Simulation summary

1. ordered In0.25Ga0.375Al0.375P (Pm): GGA-PBEsol computed width of the largest electronic gap close to EF 1.287 eV, computed E_LUMO − E_HOMO 1.287 eV